Simulation summary

Ba2TiRuO6 (I4/mmm), neutral Ba vacancy, 30-atom cell
functional: DFT-PBEsol
density of states within about 0.4 eV of the Fermi energy: 0.393 states/eV per atom
spin polarization ratio near the Fermi energy: 2.01 %
total spin magnetic moment of the cell: 5.225 Bohr magnetons
largest atomic spin magnetic moment: 1.266 Bohr magnetons

rhombohedral Zr4NbC5 (R-3m), N-on-C substitution (N_C) (site 1 of 3), 5% N-doped
functional: DFT-HSE06
density of states within about 0.4 eV of the Fermi energy: 0.179 states/eV per atom

tetragonal Pt2Cu(001) (I4/mmm), thickness t = 22.3 Å
functional: LDA+SOC
theoretical electronic band gap: 0.00 eV

tetragonal Ti10TaNbSb4 (I-42m)
functional: DFT-PBEsol
heat of formation: -0.41 eV atom⁻¹

monoclinic Ti3Se4 (C2/m)
functional: PET-MAD-S 1.6 (machine-learned potential)
average volume per atom: 19.7 Å^3/atom

CaLaPTe (R3m), neutral La-on-Ca antisite, 28-atom cell, from the pure elements
functional: SevenNet-l3i5 (machine-learned potential)
ΔEf: -0.61 eV

YSc2Hf3N6 (C2/m), (010) surface, 14.4 Å film
functional: r²SCAN+D3(BJ)+SOC
electron work function: 2.63 eV

tetragonal Sc4GeS3 (I4/mmm)
functional: SOGGA
remark: doubtful: it includes the strain energy of another functional's geometry
heat of formation: -1.72 eV atom⁻¹